{"formula": "ordered Ta0.2Nb0.8Ru", "sg": "P4/m, tetragonal", "case": "(101)-oriented surface, 11.2 Å film", "xc": "DFT (r2SCAN)", "vacuum work function [eV]": 3.84}
{"formula": "La2AgCu", "sg": "P4/mmm", "case": "(110) surface, 7.9 Å film", "xc": "r2SCAN+SOC", "vacuum work function [eV]": 2.95}